[PBE] HfSi4Ti in Amm2, [001] axis strained uniaxially by +2%: near-Fermi-level density of states (DOS, window half-width ≈ 0.2 eV) = 0.220 states/eV per atom